Computed values

| Compound | System | Functional | Remark | Reacting Zr-N distance at the transition state [Å] | Reacting Zr-W distance at the transition state [Å] | Reacting N-W distance at the transition state [Å] |
|---|---|---|---|---|---|---|
| bare (110) face of tungsten | reaction Zr(NMe2)4 → Zr(NMe2)3* + NMe2* (Zr(NMe2)4 = tetrakis(dimethylamido)zirconium) at a full inhibitor layer of bis(dimethylamino)dimethylsilane (bound by SiMe2(NMe2)2 → SiC4H12N* + C2H6N*; 1.3 per nm²), 1.48 nm² cell | r2SCAN+rVV10 | the inhibitors move aside, over an unknown barrier | 2.95 | 4.70 | 2.17 |